When NiZrSi2 (No. 31) (-0.5% biaxial strain in the (001) plane) is calculated with PBEsol, the density of states within about 0.2 eV of the Fermi level is 0.290 states/eV per atom, the energy relative to the unstrained cell is 0.733 meV/atom and the mean in-plane stress, positive in tension is -1.562 GPa.

We ran PBE on a freestanding sheet of WNbS2Se2 (+1% uniaxial strain along a shortest lattice vector) and found that its density of states within about 0.2 eV of the Fermi level is 0.484 states/eV per atom.

We ran LAK on In2AgPdBa (No. 107) and found that its density of states within about 0.2 eV of the Fermi level is 0.539 states/eV per atom.

We ran PBE on NiPdCoFe (No. 47) (+1.5% biaxial strain in the (100) plane) and found that its density of states within about 0.2 eV of the Fermi level is 0.680 states/eV per atom, its spin polarisation near the Fermi level is -54.07 % and its largest spin moment on one atom is 2.852 μB.

We ran PBEsol on NiFe3B4 (No. 44) (-2% uniaxial strain along [001]) and found that its density of states within about 0.2 eV of the Fermi level is 0.552 states/eV per atom, its spin polarisation near the Fermi level is -55.96 %, its largest spin moment on one atom is 1.329 μB, its energy relative to the unstrained cell is 4.536 meV/atom and its uniaxial stress, positive in tension is -9.336 GPa.

When NbPF (Cmmm) (-2.4% uniaxial strain along [010]) is calculated with vdW-DF, the density of states within about 0.2 eV of the Fermi level is 0.465 states/eV per atom.

When GaRhHf2 (No. 47) (on the lattice of Ti2RhGa) is calculated with PBEsol, the density of states within about 0.2 eV of the Fermi level is 0.697 states/eV per atom and the mean Fermi velocity is 4.410 10⁵ m/s.

We ran r2SCAN on ordered Ta0.25Nb0.75C (No. 6) (on the lattice of TaNb3N4) and found that its density of states within about 0.2 eV of the Fermi level is 0.538 states/eV per atom.

When titanium monosulfide (TiS) (No. 129) (on the lattice of ZrS) is calculated with PBEsol, the density of states within about 0.2 eV of the Fermi level is 1.000 states/eV per atom and the mean Fermi velocity is 3.726 10⁵ m/s.

When PdPt3Si4 (No. 6) (-2% biaxial strain in the (010) plane) is calculated with PBEsol, the density of states within about 0.2 eV of the Fermi level is 0.219 states/eV per atom, the energy relative to the unstrained cell is 7.989 meV/atom and the mean in-plane stress, positive in tension is -4.550 GPa.

We ran PBEsol on rhombohedral antimony (remark: doubtful: the k-mesh, or the interpolation on it, may be too coarse) and found that its density of states within about 0.2 eV of the Fermi level is 0.071 states/eV per atom.

We ran PBEsol on ordered W0.2Mo0.8 (No. 69) and found that its density of states within about 0.2 eV of the Fermi level is 0.594 states/eV per atom.

When CuFeSr2O6 (No. 225) is calculated with PBEsol, the density of states within about 0.2 eV of the Fermi level is 0.428 states/eV per atom, the spin polarisation near the Fermi level is -36.46 % and the largest spin moment on one atom is 2.307 μB.

When MoHfC2 (No. 166) is calculated with PBEsol, the density of states within about 0.2 eV of the Fermi level is 0.311 states/eV per atom and the mean Fermi velocity is 5.241 10⁵ m/s.

When ordered Ta0.5Nb1.5Se3 (No. 6) (+2% biaxial strain in the (001) plane, other dimensions held) is calculated with GFN1-xTB (tight binding), the density of states within about 0.2 eV of the Fermi level is 0.925 states/eV per atom, the energy relative to the unstrained cell is 6.798 meV/atom and the mean in-plane stress, positive in tension is 2.404 GPa.

When a freestanding sheet of MoNbS3Se (+0.75% uniaxial strain along a shortest lattice vector) is calculated with rev-vdW-DF2, the density of states within about 0.2 eV of the Fermi level is 0.469 states/eV per atom.

We ran LDA on B1 germanium carbide (-1.5% biaxial strain in the (001) plane) and found that its density of states within about 0.2 eV of the Fermi level is 0.415 states/eV per atom, its mean Fermi velocity is 6.742 10⁵ m/s, its energy relative to the unstrained cell is 4.319 meV/atom and its mean in-plane stress, positive in tension is -4.934 GPa.

We ran r2SCAN on TiHfCuSb3 (No. 25) and found that its density of states within about 0.2 eV of the Fermi level is 0.598 states/eV per atom.

We ran PBEsol on HgPbTe2 (No. 166) (at 2 GPa) and found that its density of states within about 0.2 eV of the Fermi level is 0.347 states/eV per atom and its mean Fermi velocity is 7.558 10⁵ m/s.

When TaZrN2 (No. 187) is calculated with WC, the density of states within about 0.2 eV of the Fermi level is 0.446 states/eV per atom and the mean Fermi velocity is 6.237 10⁵ m/s.

When Sn4Ir (No. 68) (+1.5% biaxial strain in the (001) plane, other dimensions held) is calculated with r²SCAN+SOC, the density of states within about 0.2 eV of the Fermi level is 0.371 states/eV per atom.

We ran PBEsol on anti-NiAs-type niobium nitride and found that its density of states within about 0.2 eV of the Fermi level is 0.310 states/eV per atom and its mean Fermi velocity is 4.187 10⁵ m/s.

When rock-salt zirconium carbide (No. 225) is calculated with LDA, the density of states within about 0.2 eV of the Fermi level is 0.153 states/eV per atom and the mean Fermi velocity is 5.606 10⁵ m/s.

We ran PBEsol on ZnBiF6 (R-3) (+2.4% uniaxial strain along [0001]) and found that its density of states within about 0.2 eV of the Fermi level is 0.247 states/eV per atom, its energy relative to the unstrained cell is 1.277 meV/atom and its uniaxial stress, positive in tension is 0.879 GPa.